Simulation summary

Calculations on orthorhombic CAuClSe (Cmcm) (-1.5% biaxial (010) strain at constant perpendicular cell length) with SevenNet-0+D3(BJ) (machine-learned potential) (remark: doubtful: it relaxed to a cell whose proportions differ from the given one's by over 8%) yield a strain-induced change in total energy of 0.985 meV/atom and a mean in-plane stress σ∥ (positive = tensile) of -0.316 GPa.

With DFT (LDA), we obtain for tetragonal RuBaPF (P4/nmm) (remark: doubtful: it includes the strain energy of another functional's geometry) a ΔHf of -2.12 eV per atom.

Calculations on In6GaBi (P4/mmm) (+3% biaxial strain in the (100) plane) with BLYP (remark: doubtful) yield a strain-induced change in total energy of 0.896 meV/atom.

Calculations on tetragonal Al3LaMg4 (P4/mmm) (-1% isotropic strain within the (100) plane) with DFT-HSE06 yield a volume per atom of 23.8 A^3/atom.